r²SCAN gives glassy Ru50Ti50 (spin-degenerate, interatomic distances up to the covalent bond length sum r_A + r_B plus 0.45 Å) (remark: a learned potential made the glass) a mean number of Ru neighbours of Ru of 5.35, a mean number of Ti neighbours of Ru of 7.16, a mean number of Ru neighbours of Ti of 7.16 and a mean number of Ti neighbours of Ti of 6.56.
RPBE//rev-vdW-DF2 gives the reaction Rh(MeCp)* + O* → Rh(cyclo[C(CH2)CHCHCHCH])* + OH* on Rh(111) (remark: the barrier may be too low, as DFT didn't follow the whole path) an activation barrier from the separately adsorbed reactants of 1.18 eV.
ωB97M-V//ωB97X-D3(BJ) gives the gas-phase dissociative electron attachment e⁻ + AlMe2(hfac) → AlMe(hfac) + CH3⁻ (hfac: hexafluoroacetylacetonato) (remark: not checked against measurements) a thermochemical threshold energy at 0 K of 2.56 eV.
HISS predicts that a regular Si-O bond near the interface of HfO2/SiO2 on Si0.75Ge0.25(001) strained to Si (0.5 Å into the amorphous SiO2 from interface 1, the upper (001) face of Si0.75Ge0.25 against SiO2, total charge 0, reaction: Si-O + H2 → Si-H + H-O) (remark: one path at one site in one model; may include a change elsewhere in the stack; the reactants have a lower arrangement; not checked against measurements) has a forward barrier of 2.00 eV and a reaction energy (final less initial state) of 0.78 eV.
r²SCAN predicts that calcium aluminum silicide (CaAl2Si2) in P-3m1 (structure optimized with r2SCAN) has a product ρλ of resistivity and mean free path (constant mean free path, along a) of 94.7 ×10⁻¹⁶ Ω m², a product ρλ of resistivity and mean free path (constant mean free path, along c) of 208 ×10⁻¹⁶ Ω m² and a product ρλ of resistivity and mean free path (constant mean free path, from the conductivity's mean over directions) of 116 ×10⁻¹⁶ Ω m².
r²SCAN+rVV10 gives wz-GaN with a cation-site Lu concentration of 8.33% ((0001) film, +1% epitaxial strain, one Ga44Lu4N48 SQS supercell) a mean Bader charge of Ga of 1.65 e, a mean Bader charge of Lu of 1.97 e and a mean Bader charge of N of -1.68 e.
r²SCAN+rVV10 predicts that the band of the umbrella of SiH3 bonded to Ge (2 modes per cell) at the reacting site after the step Si2H6(g) → SiH3* + SiH3* (at two bonded surface atoms (bare Ge and bare Ge)) on otherwise H-covered Si(110) (1.3 nm² cell) (remark: the product may have lower forms) has a harmonic wavenumber of the band's lowest mode of 852 cm-1, a harmonic wavenumber of the band's highest mode of 874 cm-1, a harmonic wavenumber (as seen by a field normal to the surface) of 874 cm-1 and a harmonic wavenumber (as seen by a field parallel to the surface) of 852 cm-1.
r²SCAN+rVV10 predicts that a freestanding (111)-oriented monoclinic Hf0.5Zr0.5O2 (P21/c) thin film with a thickness of 8 cation layers (alternating planes of hafnium and zirconium, lateral lattice allowed to relax, areas as originally cut, pristine surfaces) (remark: not checked against measurements) has a mean cation Bader charge in cation layer 7 (counted from the face with the higher vacuum level) of 2.66 e and a mean cation Bader charge in cation layer 8 (counted from the face with the higher vacuum level) of 2.63 e.
LAK on r²SCAN geometries gives an In atom (bonded to 6 O; 3.49 Å from the defect) at interstitial H (charge +1; as a hydroxyl; nearest metals Zn at 2.5 Å, In at 2.5 Å, Zn at 2.7 Å, In at 2.8 Å and Ga at 3.5 Å) in a-InGaZnO (In:Ga:Zn = 3:1:2) (remark: such values missed their lab check, which had only other elements; a learned potential made the glass; includes a lasting rearrangement of the glass; the sign means little, as η is near 1) a quadrupole coupling C_Q of ¹¹⁵In of -202 MHz.
rev-vdW-DF2 predicts that one Ag atom filling a single Al vacancy 4.9 Å beneath the Al/Sc-terminated (111) facet of Al3Sc has a height of Ag above the clean surface's top atoms of -4.91 Å, a displacement of Ag from the lattice site of 0.03 Å, a distance from Ag to the nearest Al of 2.86 Å, a distance from Ag to the nearest Sc of 2.95 Å, a Bader charge of Ag of -1.23 e and a largest displacement of a host atom of 0.11 Å.
transition-state theory on optB88-vdW//r²SCAN+rVV10 gives the reaction Hf(MeCp)2Me2 → Hf(MeCp)2Me* + Me* (Hf(MeCp)2Me2 = dimethylbis(methylcyclopentadienyl)hafnium) on amorphous HfO2 with 6.7 OH per nm² (1.19 nm² cell, gas at 10 Pa) (remark: r2SCAN+rVV10 missed its lab check on sticking probabilities; a lower path may exist; crowded by its periodic images; one patch of a glass that a learned potential made; other bonds change too; with estimated vibrations) a log10 of the rate constant of the reaction from the adsorbed state in s⁻¹ (250 °C) of -3.4.
HSE gives adsorbed Ti atom (Ti_ad) on free-standing monolayer 1T-PtSe2 (remark: the same atoms are lower as another defect; such sites, shapes and spins missed their lab check) a Bader charge of the Ti atom (charge +1) of 1.66 e, a net spin moment (charge 0) of 0.0 μB, a distance from the Ti atom to its nearest neighbour, Se (charge 0) of 2.30 Å, a Bader charge of the Ti atom (charge 0) of 1.66 e, a net spin moment (charge -1) of 1 μB and a distance from the Ti atom to its nearest neighbour, Se (charge -1) of 2.31 Å.
HSE06 on r²SCAN geometries gives a single interstitial Na atom in a-Al3O3N (midgap Fermi level) (remark: not checked against measurements; a learned potential made the glass) a most stable charge state of 1 e.
LAK on r²SCAN geometries predicts that an In atom (bonded to 5 O and 1 H; to 6 O without the defect; 2.03 Å from the defect) at an O vacancy holding one H (charge +1; as H on metal; the missing O was bonded to 3 In and 1 Ga; nearest metals Ga at 1.7 Å, In at 2.2 Å, In at 2.5 Å, Ga at 3.3 Å and In at 3.4 Å) in amorphous indium-gallium oxide (3:1 In:Ga) (remark: such values missed their lab check, which had only other elements; a learned potential made the glass) has a quadrupole coupling C_Q of ¹¹⁵In of 147 MHz.
HSE06 ΔSCF gives an Al atom (bonded to 5 O at 1.83 to 1.95 Å; 1.6 Å from the defect's centre; 0.1 Å into the amorphous ZrO2 from the interface) at an O vacancy (charge +2; 1.7 Å into the amorphous ZrO2 from the interface) in a stack of amorphous ZrO2 on an amorphous Al2O3 substrate (remark: atoms' shifts narrowly missed their lab check; one small model of the interface; includes a wider rearrangement of the stack; the frozen core made Al's shifts 12% off in test molecules) a core-level Al 2p binding-energy shift (relative to the same atom without the defect) of 0.26 eV.
RPBE+D4 gives diffusion of the Si vacancy along the coincidence interface of B20 CoSi(001) with two sheets of graphene (matched at 4:15 surface cells, rotated by 15°, graphene strained by 0.8% and -3%) (remark: the same calculation in r2SCAN missed its lab check; an idealized interface; the defect probably lies lower away from the interface; not relaxed in its magnetic state; its dispersion energy is unsure; the interface was relaxed in a higher electronic state) a migration barrier (along [100]) of 1.14 eV, a migration barrier (along [010]) of 1.69 eV, a migration barrier in the easiest direction minus the bulk's of -0.02 eV and a migration barrier in the easiest direction minus the bulk's, plus the segregation energy of -0.80 eV.
ωB97M-V//ωB97X-D3(BJ) gives gaseous Zr(OH) (name: hydroxozirconium) a change in the cation's energy on relaxing from the neutral's geometry of -0.03 eV and a change in the anion's energy on relaxing from the neutral's geometry of -0.12 eV.
r²SCAN predicts that an In atom (bonded to 5 O and 1 H; to 5 O without the defect; 2.21 Å from the defect) at interstitial H (charge -1; as H on metal; nearest metals Zn at 1.7 Å, In at 2.2 Å, In at 2.2 Å, Ga at 2.9 Å and In at 3.3 Å) in low-density non-crystalline InGaZnO4 (mass density 4.75 g/cm³) (remark: not checked against measurements; a learned potential made the glass; usually not the lowest form at this charge; includes a lasting rearrangement of the glass; without the cell's charged background, about 0.2 eV higher per unit of positive charge; with the core hole its sign may differ) has an initial-state In 1s binding-energy shift (relative to its element's mean in the defect-free film) of 0.17 eV and an initial-state In 1s binding-energy shift (relative to the same atom without the defect) of 0.03 eV.
GGA-PBEsol predicts that monoclinic (P21/c) ZrO2 with Ge on 6.25% of the cation sites and uncompensated vacancies on 3.12% of the O sites (stress-free, one quasi-random Zr30Ge2O62 cell) (remark: not checked against measurements) has a shortest edge of the pseudocubic cell of 5.131 Å, a middle edge of the pseudocubic cell of 5.196 Å and a longest edge of the pseudocubic cell of 5.314 Å.
r²SCAN+rVV10 gives AlMe2Cl adsorbed on bare NiSi(010), in the setting Pnma, whose b is the shortest axis (coverage 0.89 per nm², intact) (remark: the thin slab distorts; the surface is metastable, as it has a lower form; at best metastable, as a reacted form is lower in r2SCAN+rVV10) a shortest bond from adsorbate Al to surface Ni of 2.43 Å, a shortest bond from adsorbate Cl to surface Si of 2.23 Å, a shortest bond from adsorbate C to surface Ni of 2.23 Å, a largest change in Al-Cl bond length on adsorption of 0.346 Å and a largest change in Al-C bond length on adsorption of 0.108 Å.
PBE0-D3(BJ)/SMD//B3LYP-D4 gives the Zr(OH)3-NHZr(OH)3 + HF reaction in water (Zr–N cleavage, cluster model of an oxidized Zr nitride surface) (microsolvated by 3 extra waters, 1 mol/L etchant, metal binds the entering ligand first) (remark: this method missed its lab check; the change with temperature is unreliable; rough, as its top isn't a saddle; the metal has fewer neighbors than in many solids, so may react far more easily than its film; the metal may hold too few waters; ωB97M-V's barriers on metals are below measured ones; forms with a further bridge, which can be much lower, were left out) a log10 of the Eyring rate per bond in s⁻¹ (80 °C, 1 mol/L of etchant) of 6.3.
HSE06 + Boltzmann transport with a constant mean free path predicts that SrHg2In2 in I4/mmm (r2SCAN structure) (remark: the same calculation in r2SCAN missed its lab check; a component's sign depends on the scattering that is assumed) has an ordinary weak-field Hall coefficient at 295 K (negative if electron-like) (field along a) of 2.46 ×10⁻¹⁰ m³/C, an ordinary weak-field Hall coefficient at 295 K (negative if electron-like) (field along c) of 1.06 ×10⁻¹⁰ m³/C and an ordinary weak-field Hall coefficient at 295 K (negative if electron-like) (averaged over directions) of 1.99 ×10⁻¹⁰ m³/C.
ωB97M-V//ωB97X-D3(BJ) gives gaseous GaMe2Ph (name: dimethyl(phenyl)gallium) a Ga 4p share of the extra electron's orbital in the relaxed anion of 53 %, a Ga 4s share of the extra electron's orbital in the relaxed anion of 14 %, a C 2p share of the extra electron's orbital in the relaxed anion of 14 %, a H 1s share of the extra electron's orbital in the relaxed anion of 6 %, a share of the extra electron's orbital in the relaxed anion that lies outside the free atoms' occupied shells of 10 % and a root-mean-square radius of the extra electron's orbital in the relaxed anion of 2.4 Å.
LAK + Landauer transport gives the asymmetric 26.5° grain boundary (7 -12 4)/(-13 -6 2) (Σ19) in CsCl-type NiAl (remark: the same calculation in r2SCAN missed its lab check on pure metals' clean boundaries; a form of nearly equal energy has another resistance) a specific resistance of 0.489 fΩ m², a mean electron reflection probability (incident from the (7 -12 4) grain) of 34.2 %, a mean electron reflection probability (incident from the (-13 -6 2) grain) of 32.7 % and a Landauer conductance per area of 0.6843 ×10¹⁵ S/m².